{"compound": "KLiPdCl6", "space_group": "P312", "system": "-2.4% biaxial strain in the (11-20) plane, other dimensions held", "method": "r²SCAN", "static dielectric constant ε_0": 5.7}
{"compound": "barium aluminum tantalate", "space_group": "P4/mmm", "method": "GGA-PBEsol", "static dielectric constant ε_0": 40.5}
{"compound": "tetragonal BaO2", "space_group": "I4/mmm", "method": "LDA", "static dielectric constant ε_0": 13.5, "experimental value": "static permittivity = 10.7 (C11, at 2 MHz)"}
{"compound": "CaInAsO", "space_group": "P6₃mc", "method": "r2SCAN+D3(BJ)-ATM", "static dielectric constant ε_0": 14.5}
{"compound": "SrV2O6", "space_group": "C2/m", "system": "+2.4% biaxial strain in the (010) plane", "method": "r²SCAN", "static dielectric constant ε_0": 17.6}
{"compound": "LiAg2BiCl6", "space_group": "R3", "method": "r2SCAN+D4", "static dielectric constant ε_0": 14.9}
{"compound": "Rb2ScInBr6", "space_group": "R3", "system": "on the lattice of K2ScInBr6", "method": "GGA-PBEsol", "static dielectric constant ε_0": 11.5}
{"compound": "calcium dibromide", "space_group": "Fm-3m", "method": "r2SCAN+D3(BJ)-ATM", "static dielectric constant ε_0": 10.1}